Simulation summary

Within DFT-r2SCAN, an O atom (bonded to 3 In and 1 Zn; 3.34 Å from the defect) at an O vacancy (charge +2; the missing O was bonded to 4 In; nearest metals In at 1.8 Å, In at 2.4 Å, In at 2.9 Å, In at 3.0 Å and Zn at 3.2 Å) in amorphous In-Zn oxide (In:Zn = 5:1) (remark: such values missed their lab check; a learned potential made the glass) is found to have a ¹⁷O quadrupole coupling C_Q (eQV_zz/h) of 2.88 MHz and an EFG tensor asymmetry of 0.41. An O atom (bonded to 3 Ga at 1.81 to 1.93 Å) in non-crystalline In-Ga oxide of metal composition In:Ga = 1:5 (pristine, quenched model 5) was studied in HSE06 on r²SCAN geometries (remark: such values missed their lab check; a learned potential made the glass), where its ¹⁷O quadrupole coupling C_Q (eQV_zz/h) equals 4.14 MHz. An O atom (bonded to 3 In and 1 Zn; 3.75 Å from the defect) at an O vacancy with one H 2.8 Å away (charge -1; as H on metal; the missing O was bonded to 3 In; the metals nearest to the vacant site are In at 1.4 Å, Zn at 2.0 Å, Zn at 2.4 Å, In at 2.5 Å and Zn at 3.2 Å) in amorphous In-Zn oxide (In:Zn = 2:1) was studied in LAK on r²SCAN geometries (remark: such values missed their lab check; a learned potential made the glass; the structure isn't a minimum in HSE06; it may ionize in a larger cell; metals trap two of the electrons, and in HSE06 such forms are almost never as stable as charge +1), where its ¹⁷O quadrupole coupling C_Q (eQV_zz/h) equals -2.64 MHz. Within HSE06 on r²SCAN geometries, an O atom (bonded to 4 In; 3.11 Å from the defect) at an O vacancy holding one H (charge +1; as H on metal; the missing O was bonded to 4 In; nearest metals In at 2.3 Å, In at 2.4 Å, In at 2.5 Å, In at 2.6 Å and In at 3.5 Å) in In₂O₃ (amorphous) (remark: such values missed their lab check; a learned potential made the glass) is found to have a ¹⁷O quadrupole coupling C_Q (eQV_zz/h) of 1.55 MHz.